Compound; Symmetry; System; Theory; Remark; Result
MgAl2O4; Cmcm; P substituting for Mg, 25% P; r2SCAN+D3(BJ); -; "total magnetization of the cell 1 Bohr magnetons; maximum spin magnetic moment on a single atom 0.429 Bohr magnetons"
AlF3; Pm-3m; Ge substituting for Al, 1 in 16; r²SCAN; -; "total magnetization of the cell 1 Bohr magnetons; maximum spin magnetic moment on a single atom 0.348 Bohr magnetons"
In3PAs2; P6_3mc; neutral arsenic vacancy defect (site 1 of 2), calculated in a cell of 36 atoms; DFT-LDA; doubtful; "total magnetization of the cell 0.331 Bohr magnetons; maximum spin magnetic moment on a single atom 0.060 Bohr magnetons"
In5As3S3; Pm; N substituting for S (2-fold site), 1 in 9; PBEsol+D3(BJ); -; "total magnetization of the cell 1 Bohr magnetons; maximum spin magnetic moment on a single atom 0.959 Bohr magnetons"
Mg2Cd2Se3Te; C2; copper-on-cadmium substitution, x_Cu = 12.5%; TASK; -; "total magnetization of the cell 1 Bohr magnetons; maximum spin magnetic moment on a single atom 0.385 Bohr magnetons"
LaBi2AlO6; R3; strontium-on-lanthanum substitution, 1 out of 4; vdW-DF; -; "total magnetization of the cell 1 Bohr magnetons; maximum spin magnetic moment on a single atom 0.143 Bohr magnetons"
SrAl2O4; P63; P substituting for O (site 2 of 4), 1 in 24; r²SCAN; -; "total magnetization of the cell 1 Bohr magnetons; maximum spin magnetic moment on a single atom 0.421 Bohr magnetons"
LaCo3Ga2; P6/mmm; indium-on-gallium substitution, 1 out of 12; GGA-PBEsol; doubtful: two programs disagree under PBEsol; total magnetization of the cell 2.951 Bohr magnetons
InMoO4F; C2/m; arsenic-on-oxygen substitution (site 3 of 3), 1 out of 16; r²SCAN; -; "total magnetization of the cell 1 Bohr magnetons; maximum spin magnetic moment on a single atom 0.418 Bohr magnetons"
wolframite InNbO4; -; mercury-on-indium substitution, 1 out of 4; DFT-LDA; doubtful: the moment doesn't fit the electron count, so bands are partly filled on this k-mesh; "total magnetization of the cell 0.721 Bohr magnetons; maximum spin magnetic moment on a single atom 0.126 Bohr magnetons"
Cs2PbCl6; P-3; neutral Cl vacancy, 27-atom cell; GGA-PBEsol; doubtful; "total magnetization of the cell 0.498 Bohr magnetons; maximum spin magnetic moment on a single atom 0.102 Bohr magnetons"
ilmenite-type CaSnO3; -; phosphorus-on-oxygen substitution, 1 out of 24; SOGGA; -; "total magnetization of the cell 0.999 Bohr magnetons; maximum spin magnetic moment on a single atom 0.334 Bohr magnetons"
chalcopyrite CuInS2; I-42d; Na substituting for In, 1 in 10; HSE; doubtful; "total magnetization of the cell 0.248 Bohr magnetons; maximum spin magnetic moment on a single atom 0.016 Bohr magnetons"
Ga4Al3N5P2; Cm; mercury-on-gallium substitution (site 3 of 4), 1 out of 8; optB86b-vdW; doubtful; "total magnetization of the cell 0.001 Bohr magnetons; maximum spin magnetic moment on a single atom 0.000 Bohr magnetons"
Hf2ZrTiO8; P-42m; neutral fluorine interstitial, calculated in a cell of 24 atoms; r²SCAN; -; "total magnetization of the cell 1 Bohr magnetons; maximum spin magnetic moment on a single atom 0.115 Bohr magnetons"
Li2ThTl2S4; C2/m; antimony-on-sulfur substitution (next to 1 Li), 1 out of 16; r²SCAN; -; "total magnetization of the cell 1 Bohr magnetons; maximum spin magnetic moment on a single atom 0.372 Bohr magnetons"
Rb2VF2Cl4; C2/m; sulfur-on-chlorine substitution (site 1 of 2), 1 out of 16; r2SCAN+D3(BJ)-ATM; -; "total magnetization of the cell 3 Bohr magnetons; maximum spin magnetic moment on a single atom 0.799 Bohr magnetons"
Ga3AlP4; P-1; neutral gallium vacancy defect (site 3 of 3), calculated in a cell of 32 atoms; GGA-PBEsol; doubtful: the moment doesn't fit the electron count, so bands are partly filled on this k-mesh; "total magnetization of the cell 0.556 Bohr magnetons; maximum spin magnetic moment on a single atom 0.079 Bohr magnetons"
davemaoite (CaSiO3); Pm-3m; cobalt-on-calcium substitution, 1 out of 7; r2SCAN+rVV10; -; "total magnetization of the cell 3 Bohr magnetons; maximum spin magnetic moment on a single atom 2.739 Bohr magnetons"
NaAsS2; Cc; P substituting for S (4-fold site), 1 in 16; r²SCAN; -; "total magnetization of the cell 1 Bohr magnetons; maximum spin magnetic moment on a single atom 0.273 Bohr magnetons"
Co3AgCu3; P6_3mc; manganese-on-copper substitution (site 1 of 3), x_Mn = 5.56%; GGA-PBEsol; doubtful: differences from other cells or methods may come from unequal k-meshes, smearings or other settings; total magnetization of the cell 31.9 Bohr magnetons
MgZn3S4; P-43m; arsenic-on-sulfur substitution, 1 out of 16; LAK; -; "total magnetization of the cell 1 Bohr magnetons; maximum spin magnetic moment on a single atom 0.337 Bohr magnetons"
Y3TaO7; Cmcm; Hf substituting for Ta, 1 in 4; HSE; doubtful; total magnetization of the cell 1 Bohr magnetons
alpha-As2Te3; -; vanadium-on-tellurium substitution (site 1 of 3), x_V = 16.7%; BEEF-vdW; doubtful: the moment doesn't fit the electron count, so bands are partly filled on this k-mesh; "total magnetization of the cell 1.451 Bohr magnetons; maximum spin magnetic moment on a single atom 1.485 Bohr magnetons"